Computed values

Compound & Symmetry & Case & expt. & Theory & Remark & Ionization energy [eV] \\
\hline
BiBr3 & - & two-dimensional structure & - & HSEsol & - & 8.02 \\
stishovite (SiO2) & P42/mnm & (100) surface, 14.7 Å film & SiO2 (amorphous): ionisation energy 9.4 eV & revPBE & - & 8.22 \\
AsF6Rb(11-20) slab & R-3 & 11.7 Å film & - & RPBE & - & 9.22 \\
3R-CuInO2(11-20) slab & - & 5.0 Å film & - & HSE06+D3(BJ) & - & 5.24 \\
SiSn(100) slab & Pmm2 & 6.4 Å film, hydrogen-capped & - & DFT-HSE06 & - & 5.10 \\
BiSbTe3 & R3m & two-dimensional structure, 2 layers & - & PBE+D3 & doubtful & 4.88 \\
Al2SeTe & - & arsenic atom occupying a tellurium lattice site (AsTe) (site 3 of 3) in a sheet, 11.1% As & - & DFT-PBEsol & - & 5.26 \\
AlAsGaN(11-20) slab & P3m1 & 7.2 Å film & - & DFT-PBEsol & - & 5.06 \\